amorphous InGaZnO4 of low density (5.53 g/cm³), O atom (bonded to 1 Ga and 2 Zn at 1.82 to 1.91 Å), defect-free, quenched sample 2 | LAK on r2SCAN geometries (remark: such values missed their lab check; a learned potential made the glass) | C_Q (e²qQ/h) of ¹⁷O 4.97 MHz
amorphous In-Ga-Zn oxide (In:Ga:Zn = 4:1:1), O atom (bonded to 3 In and 1 Ga; 3.68 Å from the defect) at an O vacancy (charge 0; the missing O was bonded to 1 In and 2 Ga; nearest metals Ga at 1.4 Å, In at 1.9 Å, Ga at 2.0 Å, In at 3.5 Å and In at 3.6 Å) | LAK on r2SCAN geometries (remark: such values missed their lab check; a learned potential made the glass) | C_Q (e²qQ/h) of ¹⁷O -1.47 MHz
amorphous-phase In2O3, O atom (bonded to 4 In at 2.12 to 2.28 Å), pristine structure from quench run 4 | r2SCAN (remark: such values missed their lab check; a learned potential made the glass) | C_Q (e²qQ/h) of ¹⁷O -3.15 MHz | EFG asymmetry parameter η 0.43
a-InGaZnO (In:Ga:Zn = 1:1:4), O atom (bonded to 4 Zn; to 1 In and 3 Zn without the defect; 3.00 Å from the defect) at an O vacancy holding one H (charge -1; as H on metal; the missing O was bonded to 1 Ga and 3 Zn; nearest metals Ga at 1.7 Å, Zn at 2.0 Å, Zn at 2.5 Å, Zn at 2.6 Å and Zn at 3.3 Å) | HSE06 on r2SCAN geometries (remark: such values missed their lab check; a learned potential made the glass; it may ionize in a larger cell; metals trap two of the electrons, and in HSE06 such forms are almost never as stable as charge +1; includes a lasting rearrangement of the glass) | C_Q (e²qQ/h) of ¹⁷O 3.38 MHz
amorphous gallium-zinc oxide (5:1 Ga:Zn), O atom (neighbours Ga at 1.90 Å (which has 4 O), Ga at 1.90 Å (5 O), Ga at 2.12 Å (5 O), Zn at 2.14 Å (4 O); 3.09 Å from the defect) at an O vacancy (charge +2; the missing O was bonded to 3 Ga and 1 Zn; nearest metals Ga at 2.1 Å, Ga at 2.3 Å, Ga at 2.8 Å, Zn at 2.9 Å and Ga at 3.1 Å) | r2SCAN (remark: such values missed their lab check; a learned potential made the glass; includes a lasting rearrangement of the glass) | C_Q (e²qQ/h) of ¹⁷O 3.65 MHz | EFG asymmetry parameter η 0.55
a-InGaZnO (In:Ga:Zn = 2:1:1), O atom (bonded to 2 In and 1 Ga; 1.89 Å from the defect) at an O vacancy (charge +2; the missing O was bonded to 1 In, 1 Ga and 2 Zn; nearest metals Zn at 1.9 Å, Ga at 2.0 Å, In at 2.0 Å, Zn at 2.7 Å and Zn at 3.7 Å) | r2SCAN (remark: such values missed their lab check; a learned potential made the glass; includes a lasting rearrangement of the glass) | C_Q (e²qQ/h) of ¹⁷O 5.92 MHz | EFG asymmetry parameter η 0.05
amorphous indium-zinc oxide (2:1 In:Zn), O atom (bonded to 4 In; 2.96 Å from the defect) at an O vacancy holding one H (charge -1; as H on metal; the missing O was bonded to 3 In; nearest metals In at 1.5 Å, In at 2.1 Å, In at 2.4 Å, Zn at 2.4 Å and In at 3.6 Å) | r2SCAN (remark: such values missed their lab check; a learned potential made the glass; it may ionize in a larger cell; metals trap two of the electrons, and in HSE06 such forms are almost never as stable as charge +1; includes a lasting rearrangement of the glass) | C_Q (e²qQ/h) of ¹⁷O 1.06 MHz | EFG asymmetry parameter η 0.73
amorphous gallium-zinc oxide (1:5 Ga:Zn), O atom (neighbours Zn at 1.90 Å (which has 4 O), Zn at 1.94 Å (3 O), Zn at 2.01 Å (4 O), Zn at 2.06 Å (3 O); 2.82 Å from the defect) at an O vacancy (charge 0; the missing O was bonded to 4 Zn; nearest metals Zn at 1.5 Å, Zn at 1.7 Å, Zn at 2.0 Å, Zn at 2.1 Å and Zn at 2.8 Å) | r2SCAN (remark: such values missed their lab check; a learned potential made the glass; the sign means little, as η is near 1) | C_Q (e²qQ/h) of ¹⁷O -2.91 MHz | EFG asymmetry parameter η 0.91
a-InGaZnO (In:Ga:Zn = 3:1:2), O atom (bonded to 1 In, 1 Ga and 1 Zn; 2.75 Å from the defect) at an O vacancy holding two H (charge 0; as two H on metals; the missing O was bonded to 2 In and 1 Ga; nearest metals Ga at 1.8 Å, In at 2.1 Å, In at 2.4 Å, Ga at 3.4 Å and Zn at 3.5 Å) | HSE06 on r2SCAN geometries (remark: such values missed their lab check; a learned potential made the glass) | C_Q (e²qQ/h) of ¹⁷O 5.05 MHz
amorphous In-Ga-Zn oxide (In:Ga:Zn = 2:2:1), O atom (bonded to 3 In and 1 Ga; 3.67 Å from the defect) at interstitial H (charge -1; as a hydroxyl; nearest metals Zn at 2.4 Å, Zn at 2.5 Å, In at 2.8 Å, In at 2.9 Å and In at 2.9 Å) | LAK on r2SCAN geometries (remark: such values missed their lab check; a learned potential made the glass; metals trap two of the electrons, and in HSE06 such forms are almost never as stable as charge +1; includes a lasting rearrangement of the glass) | C_Q (e²qQ/h) of ¹⁷O -1.91 MHz
a-InGaZnO (In:Ga:Zn = 1:3:2), O atom (bonded to 1 In, 1 Ga and 1 Zn; 2.56 Å from the defect) at an O vacancy holding one H (charge -1; as H on metal; the missing O was bonded to 1 In and 3 Ga; nearest metals Ga at 1.8 Å, Ga at 2.2 Å, In at 2.2 Å, Ga at 2.4 Å and Ga at 3.0 Å) | LAK on r2SCAN geometries (remark: such values missed their lab check; a learned potential made the glass; metals trap two of the electrons, and in HSE06 such forms are almost never as stable as charge +1; includes a lasting rearrangement of the glass) | C_Q (e²qQ/h) of ¹⁷O 3.64 MHz
a-InGaZnO (In:Ga:Zn = 1:2:1), O atom (bonded to 1 In and 3 Zn; 3.37 Å from the defect) at an O vacancy (charge 0; the missing O was bonded to 1 In, 1 Ga and 1 Zn; nearest metals Ga at 1.6 Å, Zn at 1.8 Å, In at 2.0 Å, Zn at 3.4 Å and Ga at 3.5 Å) | r2SCAN (remark: such values missed their lab check; a learned potential made the glass) | C_Q (e²qQ/h) of ¹⁷O -1.49 MHz | EFG asymmetry parameter η 0.56